Within HSE06, as a correction to r2SCAN+rVV10, a (001) slab of NbCa4Li10NaSi4S20 (C2) (remark: a learned potential puts a cut that couldn't be used 0.07 J/m² lower) is found to have an ionisation energy by HSE06 at the most stable face of 7.12 eV and an electron affinity by HSE06 of 4.73 eV.
Within HSE06, as a correction to r2SCAN+rVV10, a (011) slab of InTlBr3 (P2_1/c) is found to have an ionisation energy by HSE06 at the most stable face of 6.72 eV and an electron affinity by HSE06 of 3.13 eV.
Within HSE06, as a correction to r2SCAN, a (0001) slab of Th2LaCsO6 (P-3m1) is found to have an ionisation energy by HSE06 at the most stable face of 2.34 eV and an electron affinity by HSE06 of -1.78 eV.
Within HSE06, as a correction to r2SCAN+rVV10, the (100) surface of GeSiS3 (P21/c) is found to have an ionisation energy by HSE06 at the most stable face of 6.35 eV and an electron affinity by HSE06 of 3.47 eV.
A (001) slab of LiKO (P4/nmm) was studied in HSE06, as a correction to r2SCAN, where its ionisation energy by HSE06 at the most stable face equals 1.86 eV and its electron affinity by HSE06 equals -2.63 eV.
The (001) surface of Ra2Ba2O(O2)3 (P4/nmm) was studied in HSE06, as a correction to r2SCAN (remark: about 0.9 eV less on a face of like energy), where its ionisation energy by HSE06 at the most stable face equals 4.50 eV and its electron affinity by HSE06 equals 1.39 eV.
Within HSE06, as a correction to r2SCAN+rVV10, a (0001) slab of SnZnS2Cl2 (P-3m1) is found to have an ionisation energy by HSE06 at the most stable face of 7.27 eV and an electron affinity by HSE06 of 4.81 eV.
The (10-1) surface of TlInO2(OH)2 (P21/c) was studied in HSE06, as a correction to r2SCAN+rVV10 (remark: about 1.0 eV less on a face of like energy), where its ionisation energy by HSE06 at the most stable face equals 7.67 eV and its electron affinity by HSE06 equals 5.75 eV.
The (001) surface of RaSn2O5 (P-1) was studied in HSE06, as a correction to r2SCAN, where its ionisation energy by HSE06 at the most stable face equals 4.48 eV and its electron affinity by HSE06 equals 0.84 eV.
The (0001) surface of Cs4Rb6K4Si4Te3F24 (R-3m) was studied in HSE06, as a correction to r2SCAN (remark: about 0.5 eV more on a face of like energy), where its ionisation energy by HSE06 at the most stable face equals 3.00 eV and its electron affinity by HSE06 equals 0.04 eV.
Within HSE06, as a correction to r2SCAN+rVV10, a (0001) slab of Fr2O (P-3m1) is found to have an ionisation energy by HSE06 at the most stable face of 2.54 eV and an electron affinity by HSE06 of 0.91 eV.
Within HSE06, as a correction to r2SCAN+rVV10, a (010) slab of MgB7 (Imma) (remark: from the mean of two faces 0.5 eV apart) is found to have an ionisation energy by HSE06 at the most stable face of 4.81 eV and an electron affinity by HSE06 of 2.66 eV.
A (001) slab of CdAgSCl (P-4m2) was studied in HSE06, as a correction to r2SCAN+rVV10, where its ionisation energy by HSE06 at the most stable face equals 6.94 eV and its electron affinity by HSE06 equals 5.55 eV.
The (110) surface of Zr2FeNiSb2 (I-42d) was studied in HSE06, as a correction to r2SCAN+rVV10, where its ionisation energy by HSE06 at the most stable face equals 4.20 eV and its electron affinity by HSE06 equals 3.25 eV.
The (0001) surface of K2Ra2BaO4 (R-3m) was studied in HSE06, as a correction to r2SCAN, where its ionisation energy by HSE06 at the most stable face equals 1.52 eV and its electron affinity by HSE06 equals -1.85 eV.
Within HSE06, as a correction to r2SCAN+rVV10, a (001) slab of Al2Ga2Zn13HgS16Cl8 (P-4) is found to have an ionisation energy by HSE06 at the most stable face of 9.06 eV and an electron affinity by HSE06 of 6.22 eV.
A (010) slab of MgYTlS3 (Cmcm) was studied in HSE06, with the vacuum from r2SCAN+rVV10, where its ionisation energy by HSE06 at the most stable face equals 5.46 eV.
Within HSE06, as a correction to r2SCAN, a (001) slab of CaSr2ONH (Pnma) is found to have an ionisation energy by HSE06 at the most stable face of 3.06 eV and an electron affinity by HSE06 of -0.07 eV.